Formula, Space group, System, Functional, Remark, Result
InNiF6, R-3, -, vdW-DF2, -, maximum site-projected spin moment 0.833 Bohr magnetons
HfTa2Nb2, R-3m, "(11-20) surface, 11.7 Å film", HSE06, -, WF 4.7 eV
Sr2Pd2Ga (100), Fdd2, 7.6 Å thick film, HSE06, -, WF 2.9 eV
NiAs-type BaO (10-10), -, 16.2 Å thick film, BLYP, doubtful: it includes the strain energy of another functional's geometry, surface formation energy 0.7 J/m^2